Within GGA-PBEsol, a neutral Sc vacancy in Sc2IrCu (P4/mmm) (32-atom cell, from the pure elements) is found to have an E_f of 3.26 eV.

A v_{La} (q = 0) center (site 2 of 2) in La3Pt2Si4 (C2/m, monoclinic) (27-atom cell, from the pure elements) was studied in WC (remark: doubtful: it includes the strain energy of another functional's geometry), where its E_f equals 4.95 eV.

An As_{P} (q = 0) center (next to 4 In) in In5GaP2As4 (P3m1, trigonal) (36-atom cell, from the pure elements) was studied in AM05 (remark: doubtful: it includes the strain energy of another functional's geometry), where its E_f equals -0.01 eV.

A Te_{i} (q = 0) center in ordered Cd0.5Zn0.5Se0.75Te0.25 (Pm, monoclinic) (32-atom cell, from the pure elements) was studied in HSE (remark: doubtful: it includes the strain energy of another functional's geometry), where its E_f equals 2.06 eV.

Within WC, a Pt_{i} (q = 0) center in cooperite (PtS) (under +1.5% of biaxial strain in the (001) plane, 32-atom cell, Pt-rich) (remark: doubtful: it includes the strain energy of another functional's geometry) is found to have an E_f of 3.24 eV.

Within HSE, a v_{Mg} (q = 0) center in BaMg2AuZn (I4mm, tetragonal) (25-atom cell, from the pure elements) (remark: doubtful: it includes the strain energy of another functional's geometry) is found to have an E_f of 1.02 eV.

Within GGA-PBEsol, a neutral As-on-Fe antisite in PrFe4As12 (Im-3) (34-atom cell, from the pure elements) is found to have an E_f of 3.22 eV.

Within GGA-PBEsol, a neutral Co vacancy (next to 10 Co and 2 Ta) in TaCo8 (I4/mmm) (27-atom cell, Ta-rich) is found to have an E_f of 1.82 eV.